Calculated properties

- reaction Ru(dmpd)2* → Ru(CH3C(CH2)CHC(CH2)CH2)(dmpd)* + H* on Ru(10-15), dmpd: 2,4-dimethylpentadienyl: rev-vdW-DF2 (remark: this method missed its lab check) activation energy from the adsorbed reactant 0.67 eV, saddle-point energy with respect to the gaseous reactant -4.01 eV
- Mo(CH3)Cl2* → Mo(CH3)Cl* + Cl* on Mo(110): rev-vdW-DF2 (remark: this method missed its lab check) activation energy from the adsorbed reactant 0.12 eV
- AlClI(ads) → AlCl(ads) + I(ads) on NiAl(110) with mixed Al/Ni termination: r²SCAN+rVV10//rev-vdW-DF2 (remark: the same calculation in rev-vdW-DF2 missed its lab check) activation energy from the adsorbed reactant 0.19 eV
- reaction Ni(Cp)* → Ni* + (Cp)* on Si-terminated NiSi2(111): rev-vdW-DF2 (remark: this method missed its lab check) activation energy from the adsorbed reactant 0.51 eV
- H elimination from cyclo[CH2CH2CH2CHCH2CH2CHCH]* on Rh(111) to give cod* + H*, cod: 1,5-cyclooctadiene: optB88-vdW//rev-vdW-DF2 (remark: the same calculation in rev-vdW-DF2 missed its lab check) activation energy from the adsorbed reactant 0.51 eV
- Al–I bond cleavage in Al(N(CH3)2)3I* to give Al(N(CH3)2)3* and I* on the Al-terminated (110) surface of Al3Ti: RPBE//rev-vdW-DF2 activation energy from the adsorbed reactant 0.43 eV
- hydrogen transfer from adsorbed Mo(OH)Cl4 to the Si-terminated (10-11) surface of hexagonal MoSi2 to form adsorbed MoOCl4: rev-vdW-DF2 (remark: this method missed its lab check; the surface itself rearranges) activation energy from the adsorbed reactant 0.89 eV
- surface reaction Pt(PF3)2(a) → Pt(PF3)(a) + PF3(a) over Si-terminated PtSi(011) (axes b < a < c): rev-vdW-DF2 (remark: this method missed its lab check) activation energy from the adsorbed reactant 0.89 eV
- CH2C(CH)CH2 transfer from adsorbed Ru(CH2C(CH)CH2)(CO)3 to the Al-terminated RuAl(100) surface to leave adsorbed Ru(CO)3: rev-vdW-DF2 (remark: this method missed its lab check) activation energy from the adsorbed reactant 0.45 eV
- CH2NCH* dissociation to CH2N* + CH* on TaSi2(10-12)-Si: RPBE//rev-vdW-DF2 (remark: the surface itself rearranges; the barrier may be far too high, as the path may not begin at the reactant's lowest pose) activation energy from the adsorbed reactant 1.05 eV
- the reaction SiCl2F* → SiClF* + Cl* on Ru/Si-terminated CsCl-type RuSi(110): r²SCAN+rVV10//rev-vdW-DF2 (remark: the same calculation in rev-vdW-DF2 missed its lab check; the saddle is mainly another motion than the bond's breaking) activation energy from the adsorbed reactant 0.99 eV
- Al(C2H5)2* fragmentation step giving Al(C2H5)* + C2H5* on a θ-CuAl2(001) slab terminated by Al: rev-vdW-DF2 (remark: this method missed its lab check) activation energy from the adsorbed reactant 0.08 eV
- Ta–Cl bond scission of TaCl* to Ta* + Cl* over the Al termination of Al3Ta(110): rev-vdW-DF2 (remark: this method missed its lab check) activation energy from the adsorbed reactant 0.92 eV
- the reaction Ni(Cp)* → Ni(cyclo[CCHCHCHCH])* + H* on Ni-terminated δ-Ni2Si(100) (axes b < a < c): optB88-vdW//rev-vdW-DF2 (remark: the same calculation in rev-vdW-DF2 missed its lab check) activation energy from the adsorbed reactant 0.96 eV
- surface reaction CHCHCHCCH_ads → CHCHCHC_ads + CH_ads at the Co/Si-terminated (100) surface of CoSi: r²SCAN+rVV10//rev-vdW-DF2 (remark: the same calculation in rev-vdW-DF2 missed its lab check; the slab's lower magnetic state isn't used) activation energy from the adsorbed reactant 1.37 eV
- the reaction CF3C(O)O* → CF2C(O)O* + F* on Cu(111): r²SCAN+rVV10//rev-vdW-DF2 (remark: the same calculation in rev-vdW-DF2 missed its lab check) activation energy from the adsorbed reactant 1.27 eV